At the rev-vdW-DF2 level, the (11-20) surface of Au2Sb (P63/mmc) (8.3 Å film) (remark: doubtful: it includes the strain energy of another functional's geometry) shows a surface formation energy of 0.9 J/m2. According to PBEsol+D3, the (11-20) surface of Ba2SeTe (R-3m) (19.0 Å film) has an ionization potential (IP) of 3.7 eV. At the r2SCAN meta-GGA level, Pb substituting for In in HfTi2In (P4/mmm) (1 in 8) shows a substitutional energy of 0.4 eV. According to vdW-DF-cx, a neutral Zr vacancy in ScZrSi (No. 129) (24-atom cell, from the pure elements) (remark: doubtful: it includes the strain energy of another functional's geometry) has an E_form of 2.0 eV. According to r2SCAN meta-GGA, a (100)-oriented alpha-Sr2VO4 surface (No. 139) (9.4 Å film) has an avg. NN distance r_NN of 2.082 angstrom, a geometric slab thickness excluding atomic radii of 7.776 angstrom and a minimum nearest-neighbour distance of 1.787 angstrom. At the DFT (PBEsol) level, a neutral Pd vacancy in Ti3CoPd2 (P4/mmm) (24-atom cell) (remark: doubtful) shows a net spin magnetisation per cell of 2.183 μB. According to SG4, Bi substituting for As in YZrAs (P4/nmm) (1 in 8) has a substitutional energy of 1.5 eV. According to HSE06 hybrid DFT, the (10-11) surface of TiAg2 (P6/mmm) (8.9 Å film) has a calculated energy band gap of 0.0 eV. According to r2SCAN meta-GGA, CaPS3 (No. 14) has a calculated widest band gap in the vicinity of the Fermi level of 3.533 eV and a calculated occupied-unoccupied gap of 3.533 eV. At the optPBE-vdW level, Ti substituting for In in wurtzite InAs (P63mc) (1 in 18) (remark: doubtful: the moment doesn't fit the electron count, so bands are partly filled on this k-mesh) shows a net spin magnetisation per cell of 0.750 μB and a max. atomic spin moment m_s of 0.587 μB. According to DFT (PBEsol), TiNbMoZn (No. 99) has a bulk modulus of 167 GPa. According to r2SCAN meta-GGA, a neutral P vacancy (4-fold site) in Ca2ScRh7P3 (No. 119) (26-atom cell) has an average outward breathing displacement of the defect's nearest neighbours of -0.117 angstrom and a largest atomic shift in the host crystal of 0.136 angstrom. According to r2SCAN meta-GGA, a (010)-oriented Ca2PtAu surface (No. 38) (5.8 Å film) has a WF of 3.1 eV. At the DFT (PBEsol) level, SrCa2Ga2 (I4/mmm) shows a c33 of 60.88 GPa, a c44 of 17.64 GPa, a Poisson's ratio (Voigt–Reuss–Hill average) of 0.272, a longitudinal sound speed in the polycrystalline material of 3.932 km/s, a transverse acoustic velocity v_T in polycrystalline form of 2.200 km/s and a θ_D from elastic constants of 234.6 K. According to r2SCAN meta-GGA, a vanadium dopant on a W site in MoWO6 (No. 99) (1 in 4) (remark: doubtful) has a substitutional energy of 1.7 eV. According to r2SCAN+D3(BJ), a P dopant on a S site (site 1 of 4) in HfZrNb2S8 (No. 12) (1 in 16) has a lattice parameter a of 24.11 angstrom, a b-axis lattice constant of 3.521 angstrom, a cell length c of 6.100 angstrom, an average of the 3 shortest interatomic distances from the doping site of 2.468 angstrom and a volumetric strain based on volume per atom of -0.129 %. At the r2SCAN meta-GGA level, RbMo3Se3 (No. 176) shows a V/N of 25 A^3/atom. At the PET-OMat-S (machine-learned potential) level, MgCuAs (No. 186) shows a bulk modulus of 84 GPa. At the DFT-LDA level, a neutral Al vacancy (site 4 of 4) in In2Al4PSb5 (No. 1) (24-atom cell) shows a calculated widest band gap in the vicinity of the Fermi level of 0.222 eV and a calculated occupied-unoccupied gap of 0.000 eV. According to vdW-DF, the (110) surface of CaLaInGa (F-43m) (8.0 Å film) (remark: doubtful: the cell's symmetry or starting geometry may have kept it from a lower structure) has a WF of 2.9 eV. According to r2SCAN+D3(BJ), a two-dimensional crystal of Nb3Te2 (No. 139) (1 layer) has a cleavage energy E_cl of 0.6 J/m2. According to WC, a slab model of the (110) surface of BaPdS2 (about 11 Å thick, with Pb for the outermost Ba) has a calculated E_g^dir of 0.903 eV. According to SevenNet-0+D3(BJ) (machine-learned potential), a Ge dopant on a Ga site (site 1 of 3) in InGa3Te3Se (No. 156) (1 in 12) has a substitutional energy of 0.5 eV. According to r2SCAN+rVV10, a Pd dopant on an Ir site in Y3Ir2AgIn3 (No. 157) (1 in 6) has a D(E) averaged from about 0.4 eV below to about 0.4 eV above E_F of 0.565 states/eV per atom. At the DFT (PBEsol) level, the (100) surface of K2LaReN4 (I-4) (12.1 Å film) shows an electron affinity χ of 1.9 eV. According to r2SCAN+rVV10, Zr6Pb2O (P4/mnc) has a D(E) averaged from about 0.4 eV below to about 0.4 eV above E_F of 0.640 states/eV per atom. According to N12, a (001)-oriented Al2VO5 surface (No. 63) (14.3 Å film) (remark: doubtful: it includes the strain energy of another functional's geometry) has a surface formation energy of 0.9 J/m2. At the r2SCAN+SOC level, a neutral interstitial C atom in TiVW4N6 (No. 6) (24-atom cell, from the pure elements) (remark: doubtful: it includes the strain energy of another functional's geometry) shows an E_form of 5.5 eV. According to MACE-MPA-0 (machine-learned potential), MnAu4Ag (No. 123) (remark: not the ground state) has a formation enthalpy of -0.1 eV/atom. At the HSE06 hybrid DFT level, a (110)-oriented TaW2Mo surface (No. 99) (6.7 Å film) shows a calculated energy band gap of 0.0 eV. According to r2SCAN+D3(BJ), the (010) surface of SrHOI (Pnma) (4.2 Å film) has an ionization potential (IP) of 6.4 eV. According to MACE-MPA-0 (machine-learned potential), Ag2Ga2SeTe3 (C2) has a V/N of 30 A^3/atom.